Calculated properties

Ag2GaAlS4 in I-4
functional: WC
cell volume per atom: 21.0 Å^3/atom

tetragonal Cs1 I6 Pb2 Rb1 in P4/mmm
functional: mBJ
hole conductivity effective mass (directional harmonic mean): 0.161 m0

hcp Al in P63/mmc
functional: PBEsol
elastic stiffness constant C13: 55.83 GPa
elastic stiffness constant C33: 122.8 GPa
elastic stiffness constant C44: 14.33 GPa
VRH Poisson's ratio: 0.368
longitudinal sound velocity vl (polycrystalline): 6.323 km s⁻¹
speed of sound (shear waves, polycrystal): 2.888 km s⁻¹
experiment: Al (Fm-3m): longitudinal speed of sound = 6.4 km/s (plate (bulk) velocity), transverse speed of sound = 3.04 km/s (approximate); Al (face-centered cubic, Fm-3m): Poisson's ratio = 0.34

rhombohedral La1 Ni3 in R-3m, biaxial ε∥ = +1%, (0001) plane
functional: PBEsol
perpendicular strain ε⊥ along the (0001) normal: -0.877 %

orthorhombic Bi2 Ca2 O1 Sr2 in Imm2
functional: r2SCAN
ΔHf: -1.71 eV atom⁻¹

hexagonal As1 Te1 in P63/mmc, NiAs-type starting geometry
functional: PBE
calculated E_gap: 0.00 eV

tetragonal Ba3 O7 Pb2 in I4/mmm
functional: PET-OMat-S (machine-learned potential)
elastic stiffness constant C44: 49.06 GPa

tetragonal Ge2 Hf1 O8 Zr1 in I-4, [110] axis strained uniaxially by -1.5%
functional: PBE
CBM effective mass: 0.79 m0

CuPt-ordered In2PAs in R3m
functional: GFN1-xTB (tight binding)
cell volume per atom: 27.2 Å^3/atom

rhombohedral Hg1 Mg1 Se1 Te1 in R3m
functional: HSE06
calculated lowest direct bandgap: 1.034 eV

TaSTe, sheet, +4% biaxial strain in its plane
functional: PBE
average nearest-neighbor distance: 2.617 Å
geometric thickness (center to center of the outermost atoms): 3.208 Å
shortest bond length from Ta to its first coordination sphere: 2.507 Å
d_max from Ta to its first coordination shell: 2.507 Å

tetragonal tungstia in P4/nmm
functional: PBE
ΔHf: -2.14 eV atom⁻¹
experiment: WO3 (P21/c): formation enthalpy = -201.45 kcal/mol (298 K, yellow form)